Relaxed structures from a DFT study of interstitial Be at the P core of the 30° Shockley partial in InP (F-43m)

They can include metastable forms and reference structures, such as a clean host or a free molecule. Learned potentials proposed many of the starting structures, and made any amorphous part.

The defect in the dipole's cell (BeIn288P288, charge +2), relaxed in r2SCAN:
577
Lattice="22.3452 -20.4671 0.9988 21.172 20.4671 -0.9253 0 0 16.707" pbc="T T T"
P 13.005 9.812 -0.404
In 27.548 7.216 -0.256
In 12.993 7.256 -0.315
P 27.509 9.773 -0.257
In 15.438 10.646 -0.268
In 29.905 10.636 -0.34
P 17.903 6.398 -0.215
P 25.138 6.372 -0.195
In 20.329 7.238 -0.183
P 20.287 9.788 -0.203
In 22.703 10.632 -0.2
P 15.467 13.2 -0.247
P 22.699 13.187 -0.162
In 17.892 14.049 -0.169
In 25.104 14.034 -0.197
In 25.22 3.818 -0.136
In 18.01 3.858 -0.113
P 17.964 16.603 -0.076
P 25.128 16.591 -0.114
In 20.386 17.472 -0.055
In 22.957 0.411 0.03
P 20.55 -0.442 0.057
In 15.861 0.435 0.052
P 18.311 -3.846 0.225
In 20.72 -2.997 0.178
In 28.002 -2.978 0.235
P 13.532 -0.503 0.172
In 13.544 -3.065 0.325
P 32.976 -3.737 0.368
In 11.172 -6.584 0.492
In 32.948 -6.313 0.483
P 11.221 -4.061 0.508
P 8.733 -7.286 0.622
In 6.34 -3.008 0.741
In 35.417 -2.922 0.85
P 6.385 -0.44 0.878
In 4.048 0.472 0.994
P 42.962 -0.439 1.1
In 40.566 0.426 1.168
P 4.423 3.005 1.233
P 35.62 -0.392 1.282
In 6.872 3.839 1.288
P 6.925 6.39 1.406
In 35.924 3.886 1.519
P 35.966 6.439 1.558
In 9.359 7.199 1.598
P 9.961 -0.647 1.669
P 11.91 2.902 1.697
P 33.518 3.129 1.69
In 31.144 7.283 1.703
P 31.127 9.831 1.731
In 11.79 10.69 1.668
P 14.248 6.393 1.769
P 28.759 6.385 1.827
P 16.656 9.794 1.828
In 26.312 10.624 1.84
In 14.306 3.846 1.89
In 28.826 3.825 1.888
P 21.528 6.378 1.909
In 16.676 7.245 1.864
In 23.943 7.225 1.896
P 23.903 9.78 1.885
In 19.079 10.641 1.885
P 19.092 13.195 1.922
P 26.301 13.181 1.877
In 21.507 14.047 1.937
P 31.263 -0.451 1.979
P 19.2 2.973 1.98
P 26.423 2.969 1.958
In 21.615 3.826 1.98
P 21.564 16.604 2.029
In 23.972 17.468 2
P 24.181 -0.444 2.114
In 19.357 0.423 2.143
In 26.583 0.415 2.073
In 21.933 -16.619 2.249
P 16.951 -0.431 2.19
In 12.237 0.388 2.168
P 19.529 -17.481 2.299
P 22.004 -14.061 2.335
In 24.415 -13.209 2.338
In 22 -6.399 2.342
P 21.937 -3.842 2.27
In 17.108 -2.99 2.308
In 24.351 -2.995 2.273
In 33.509 0.663 2.333
In 17.197 -13.195 2.398
P 24.444 -10.651 2.37
P 17.2 -10.638 2.428
In 19.61 -9.801 2.378
In 26.861 -9.803 2.413
P 19.588 -7.244 2.364
P 26.857 -7.246 2.383
P 14.717 -3.859 2.426
P 29.235 -3.837 2.356
In 31.654 -2.947 2.393
P 31.733 -10.694 2.547
In 14.753 -6.421 2.456
In 29.279 -6.392 2.457
In 9.952 -3.122 2.496
In 12.372 -9.829 2.569
P 12.356 -7.275 2.614
P 34.163 -7.21 2.6
In 7.527 -6.443 2.719
In 36.598 -6.39 2.83
P 7.551 -3.889 2.778
In 7.803 0.431 2.816
P 36.659 -3.835 2.92
In 39.105 -3.004 3.019
P 2.97 -0.439 3.1
P 39.371 -0.457 3.238
In 0.58 0.437 3.161
In 36.979 0.376 3.351
P 8.13 2.93 3.366
P 37.097 2.961 3.572
In 10.576 3.733 3.714
P 10.586 6.31 3.71
In 34.771 7.264 3.666
In 32.377 3.986 3.807
P 32.341 6.515 3.796
In 12.995 7.231 3.835
P 13.006 9.796 3.771
In 29.923 10.652 3.832
In 27.558 7.235 3.918
P 27.522 9.791 3.919
In 15.431 10.649 3.905
P 15.456 13.206 3.93
P 15.532 2.969 3.99
P 30.031 2.968 3.965
In 17.961 3.827 4.042
In 25.225 3.823 4.042
P 17.891 6.378 3.957
P 25.151 6.378 3.981
In 20.314 7.23 3.99
P 20.287 9.783 3.972
In 22.703 10.635 3.976
P 22.713 13.193 4.014
In 17.882 14.048 4.012
In 25.121 14.049 3.979
In 30.125 0.389 4.107
P 22.819 2.969 4.074
P 17.944 16.602 4.114
P 25.185 16.612 4.061
In 20.363 17.467 4.127
P 27.734 -0.452 4.199
P 20.587 -0.441 4.212
In 15.662 0.422 4.238
In 22.984 0.418 4.192
P 23.136 -17.473 4.331
In 25.553 -16.609 4.329
In 18.315 -16.628 4.397
P 25.629 -14.055 4.427
In 20.793 -13.213 4.429
P 23.211 -7.246 4.436
P 18.324 -3.844 4.385
P 25.569 -3.848 4.379
In 20.728 -2.995 4.351
In 27.989 -2.993 4.419
P 13.226 -0.445 4.378
P 18.386 -14.063 4.475
In 28.049 -13.204 4.488
P 20.813 -10.652 4.464
P 28.092 -10.646 4.509
In 16 -9.807 4.53
In 23.226 -9.804 4.456
P 15.977 -7.252 4.526
In 18.38 -6.403 4.452
In 25.63 -6.403 4.461
P 32.991 -3.725 4.542
In 13.473 -3.001 4.485
P 13.6 -10.657 4.624
In 30.517 -9.795 4.616
P 30.536 -7.224 4.561
In 11.111 -6.375 4.675
In 32.952 -6.304 4.658
P 11.059 -3.778 4.696
P 8.729 -7.259 4.797
In 6.423 -3.005 4.909
In 35.458 -2.965 5.021
P 6.726 -0.444 4.999
In 4.28 0.429 5.136
In 33.596 0.655 5.132
P 42.881 -0.442 5.291
In 40.49 0.43 5.372
P 4.438 2.982 5.405
In 6.864 3.827 5.445
P 35.842 -0.469 5.485
P 6.928 6.384 5.572
In 35.951 3.895 5.679
P 35.975 6.445 5.743
In 9.351 7.222 5.761
In 11.791 10.688 5.835
P 11.833 2.886 5.89
P 33.563 3.106 5.863
P 14.228 6.368 5.941
In 31.137 7.294 5.902
P 31.124 9.84 5.913
In 14.258 3.81 6.029
In 28.813 3.83 6.033
P 28.753 6.39 6.002
In 16.657 7.23 6.025
P 16.649 9.784 5.998
In 26.31 10.618 6.016
P 19.191 2.975 6.138
P 26.413 2.969 6.138
In 21.608 3.825 6.149
P 21.527 6.376 6.081
In 23.942 7.222 6.068
P 23.901 9.776 6.06
In 19.073 10.633 6.056
P 19.094 13.188 6.093
P 26.296 13.174 6.059
In 21.508 14.046 6.107
P 31.471 -0.379 6.182
P 21.571 16.603 6.194
In 23.978 17.476 6.159
P 16.975 -0.44 6.275
P 24.153 -0.448 6.302
In 19.371 0.425 6.268
In 26.545 0.415 6.273
In 21.922 -16.616 6.425
P 21.932 -3.844 6.449
P 19.514 -17.479 6.474
P 22 -14.059 6.511
In 24.411 -13.2 6.513
P 24.447 -10.643 6.545
P 19.585 -7.242 6.542
In 21.998 -6.401 6.521
P 14.713 -3.862 6.542
P 29.263 -3.816 6.528
In 17.105 -2.997 6.456
In 24.346 -2.998 6.453
In 12.081 0.406 6.549
In 17.204 -13.19 6.577
P 17.201 -10.633 6.617
In 19.611 -9.8 6.557
In 26.867 -9.796 6.589
P 26.868 -7.237 6.558
In 14.756 -6.422 6.609
In 29.292 -6.377 6.63
In 31.684 -2.902 6.569
P 31.728 -10.678 6.724
In 12.372 -9.833 6.704
P 12.359 -7.28 6.702
P 34.161 -7.211 6.775
In 7.522 -6.457 6.905
In 9.918 -3.11 6.915
In 36.595 -6.395 7.019
P 7.523 -3.907 6.998
P 36.647 -3.841 7.128
In 39.085 -2.99 7.208
P 3.001 -0.429 7.189
In 7.667 0.446 7.223
In 0.603 0.436 7.278
P 39.312 -0.44 7.463
In 36.919 0.455 7.607
P 8.066 2.967 7.561
P 9.922 -0.63 7.732
P 37.1 3.01 7.762
In 34.759 7.28 7.843
In 10.514 3.773 7.866
P 10.564 6.34 7.884
P 13.004 9.801 7.945
In 32.365 3.904 7.955
P 32.35 6.459 7.963
In 12.982 7.238 7.99
In 29.905 10.637 8.013
P 15.55 2.983 8.142
P 29.997 3.002 8.131
P 17.895 6.395 8.125
In 27.547 7.216 8.099
P 20.284 9.785 8.148
P 27.509 9.773 8.098
In 15.435 10.64 8.078
P 15.467 13.196 8.107
In 30.181 0.455 8.212
In 25.214 3.817 8.224
In 17.966 3.852 8.193
P 25.137 6.371 8.161
In 20.319 7.234 8.16
In 22.7 10.63 8.151
P 22.698 13.185 8.193
In 17.891 14.046 8.184
In 25.103 14.033 8.156
P 25.127 16.589 8.241
P 27.787 -0.436 8.344
P 22.798 2.964 8.255
P 17.964 16.601 8.278
In 20.385 17.47 8.299
P 20.548 -0.441 8.384
In 22.955 0.411 8.376
In 15.849 0.453 8.355
P 23.135 -17.476 8.5
In 25.551 -16.612 8.493
In 20.716 -2.995 8.524
P 13.522 -0.482 8.47
In 18.33 -16.619 8.582
P 25.628 -14.057 8.595
In 20.799 -13.209 8.609
P 20.82 -10.649 8.64
In 23.233 -9.801 8.633
P 23.219 -7.244 8.611
In 18.37 -6.406 8.627
In 25.637 -6.396 8.635
P 18.307 -3.845 8.55
P 25.582 -3.84 8.552
In 13.536 -3.041 8.638
In 28.003 -2.98 8.587
P 18.392 -14.058 8.654
In 28.049 -13.214 8.655
P 28.09 -10.653 8.685
In 15.982 -9.795 8.71
P 15.954 -7.23 8.709
P 30.53 -7.223 8.741
P 32.977 -3.736 8.721
P 13.572 -10.626 8.804
In 30.512 -9.792 8.793
In 11.171 -6.577 8.837
In 32.948 -6.312 8.834
P 11.222 -4.055 8.848
P 8.733 -7.285 8.974
In 6.34 -3.011 9.092
In 35.417 -2.922 9.203
P 6.385 -0.445 9.22
In 4.048 0.468 9.345
P 42.962 -0.44 9.455
In 40.567 0.426 9.523
P 35.62 -0.392 9.635
P 4.397 3.003 9.596
In 6.835 3.844 9.637
P 6.911 6.395 9.765
In 35.926 3.886 9.873
P 35.968 6.439 9.913
In 9.337 7.229 9.94
P 9.95 -0.64 9.976
P 11.85 2.942 10.006
P 33.521 3.129 10.044
In 11.789 10.689 10.011
In 14.241 3.864 10.132
P 14.235 6.403 10.108
In 31.145 7.287 10.057
P 31.129 9.837 10.085
In 28.826 3.826 10.243
P 28.76 6.387 10.181
In 16.667 7.238 10.193
In 23.935 7.22 10.249
P 16.652 9.787 10.18
P 23.899 9.776 10.238
In 19.076 10.636 10.235
In 26.31 10.623 10.193
P 26.303 13.181 10.23
P 31.264 -0.452 10.333
P 19.148 2.958 10.314
P 26.424 2.968 10.312
In 21.588 3.821 10.333
P 21.514 6.371 10.259
P 19.09 13.19 10.275
In 21.505 14.044 10.29
In 12.198 0.433 10.409
In 26.583 0.414 10.425
P 21.563 16.601 10.384
In 23.971 17.466 10.354
P 16.984 -0.46 10.47
P 24.179 -0.445 10.463
In 19.388 0.412 10.481
In 21.934 -16.619 10.604
P 21.937 -3.843 10.616
In 17.129 -3.022 10.647
In 24.353 -2.996 10.624
P 19.53 -17.482 10.653
P 22.005 -14.062 10.689
In 24.416 -13.21 10.691
P 24.445 -10.652 10.724
In 19.612 -9.802 10.729
P 19.589 -7.243 10.711
P 26.858 -7.247 10.736
In 22.002 -6.4 10.692
P 29.235 -3.838 10.709
In 31.654 -2.947 10.747
In 33.509 0.662 10.687
In 17.198 -13.195 10.752
P 17.202 -10.637 10.782
In 26.862 -9.803 10.765
In 14.748 -6.405 10.809
In 29.279 -6.393 10.811
P 14.711 -3.822 10.761
In 9.954 -3.106 10.821
P 31.724 -10.673 10.907
In 12.373 -9.821 10.923
P 12.355 -7.261 10.965
P 34.163 -7.21 10.952
In 7.529 -6.441 11.069
P 7.559 -3.885 11.132
In 36.598 -6.39 11.181
In 7.798 0.428 11.154
P 36.658 -3.835 11.274
In 39.105 -3.004 11.372
P 2.972 -0.441 11.454
In 0.581 0.436 11.516
P 39.371 -0.457 11.592
In 36.98 0.376 11.705
P 8.108 2.929 11.717
P 37.098 2.96 11.926
In 10.527 3.78 11.999
In 34.772 7.267 12.018
P 10.572 6.338 12.063
P 32.342 6.517 12.149
P 13.003 9.804 12.123
In 32.379 3.987 12.159
In 12.982 7.244 12.161
In 29.929 10.664 12.185
P 30.033 2.969 12.317
P 17.851 6.35 12.31
P 25.149 6.379 12.333
In 20.3 7.208 12.342
In 27.558 7.239 12.27
P 20.274 9.765 12.325
P 27.527 9.798 12.272
In 22.695 10.624 12.329
In 15.432 10.65 12.254
P 15.455 13.206 12.283
In 25.118 14.044 12.332
P 15.343 2.885 12.361
P 22.809 2.966 12.419
In 17.999 3.811 12.411
In 25.22 3.824 12.392
P 22.709 13.184 12.367
In 17.881 14.048 12.365
P 25.185 16.609 12.414
In 22.992 0.415 12.544
In 30.125 0.389 12.461
P 17.943 16.602 12.467
In 20.362 17.466 12.48
P 27.734 -0.452 12.552
P 20.592 -0.447 12.564
In 15.845 0.3 12.574
P 23.131 -17.474 12.691
In 25.545 -16.609 12.694
P 18.332 -3.851 12.736
P 25.568 -3.847 12.732
In 20.74 -3.003 12.702
P 13.207 -0.287 12.736
In 18.316 -16.629 12.75
P 18.387 -14.064 12.827
P 25.625 -14.054 12.785
In 20.794 -13.212 12.783
In 28.041 -13.199 12.845
P 20.813 -10.651 12.816
In 23.227 -9.803 12.809
P 23.211 -7.245 12.789
In 18.387 -6.413 12.804
In 25.63 -6.403 12.814
In 27.989 -2.994 12.773
P 28.089 -10.642 12.866
In 16 -9.804 12.881
P 15.977 -7.243 12.874
P 30.534 -7.219 12.919
P 32.991 -3.725 12.896
In 13.505 -3.033 12.851
P 13.6 -10.652 12.977
In 30.512 -9.788 12.977
In 11.123 -6.346 13.025
In 32.951 -6.304 13.011
P 11.07 -3.717 13.042
Be 13.509 1.847 12.978
P 8.741 -7.24 13.15
In 6.423 -3.006 13.259
P 6.731 -0.443 13.348
In 35.457 -2.965 13.374
In 4.28 0.427 13.488
In 33.596 0.656 13.485
P 42.881 -0.443 13.645
In 40.49 0.43 13.726
P 35.841 -0.469 13.838
P 4.446 2.981 13.765
In 6.87 3.834 13.803
P 6.925 6.387 13.93
In 35.951 3.895 14.031
P 35.975 6.446 14.094
In 9.346 7.221 14.127
P 11.948 2.831 14.163
P 33.564 3.106 14.216
In 11.788 10.689 14.192
P 14.233 6.45 14.298
In 31.138 7.298 14.254
P 31.126 9.844 14.266
In 28.814 3.832 14.383
P 21.519 6.372 14.435
P 28.754 6.392 14.353
In 23.939 7.219 14.42
In 16.688 7.255 14.399
P 16.654 9.799 14.352
P 23.898 9.773 14.413
In 19.082 10.639 14.412
In 26.308 10.616 14.369
P 19.096 13.192 14.446
P 26.294 13.172 14.412
P 31.471 -0.379 14.535
P 19.18 2.955 14.51
P 26.414 2.969 14.484
In 21.611 3.822 14.499
In 21.511 14.047 14.46
P 21.572 16.604 14.547
In 23.979 17.477 14.512
In 19.407 0.405 14.638
In 26.545 0.415 14.626
In 14.372 3.959 14.556
P 17.007 -0.47 14.683
P 24.152 -0.448 14.658
P 19.512 -17.479 14.83
In 21.919 -16.616 14.784
P 21.933 -3.844 14.807
In 17.137 -3.033 14.825
In 24.348 -2.998 14.807
P 21.998 -14.058 14.866
In 17.205 -13.191 14.928
In 24.408 -13.197 14.87
P 24.445 -10.641 14.9
In 19.612 -9.8 14.911
In 26.864 -9.793 14.946
P 19.586 -7.241 14.9
P 26.867 -7.235 14.914
In 21.999 -6.401 14.875
P 14.727 -3.849 14.916
P 29.262 -3.814 14.883
In 31.684 -2.902 14.923
P 17.202 -10.633 14.966
In 14.759 -6.427 14.962
In 29.291 -6.375 14.988
P 31.728 -10.681 15.084
In 12.373 -9.827 15.056
P 12.357 -7.268 15.053
P 34.16 -7.211 15.129
In 12.002 0.342 15.052
In 7.521 -6.46 15.261
P 7.519 -3.909 15.35
In 9.917 -3.132 15.285
In 36.595 -6.394 15.372
P 36.646 -3.84 15.481
P 3.003 -0.428 15.543
In 39.084 -2.989 15.562
In 0.605 0.437 15.631
In 7.641 0.455 15.58
P 39.311 -0.439 15.816
P 8.124 2.965 15.899
In 36.918 0.456 15.96
P 9.865 -0.661 16.144
P 37.098 3.01 16.116
P 10.594 6.308 16.226
In 34.759 7.279 16.194
In 10.575 3.74 16.307
In 32.364 3.904 16.307
P 32.35 6.459 16.314
P 29.996 3.002 16.482
In 30.181 0.455 16.564
P 15.596 2.979 16.566
P 22.806 2.964 16.601
P 27.786 -0.434 16.698
P 23.139 -17.475 16.855
In 18.328 -16.618 16.937
In 25.556 -16.611 16.85
P 25.628 -14.056 16.95
P 25.581 -3.838 16.907
P 18.391 -14.057 17.007
In 20.796 -13.207 16.963
In 28.049 -13.213 17.016
P 28.09 -10.652 17.04
P 20.818 -10.648 16.995
In 23.23 -9.799 16.988
P 23.218 -7.242 16.967
In 18.371 -6.408 16.988
In 25.636 -6.395 16.99
In 15.983 -9.8 17.059
P 15.957 -7.236 17.058
P 30.53 -7.226 17.096
P 13.572 -10.626 17.153
In 30.513 -9.795 17.154
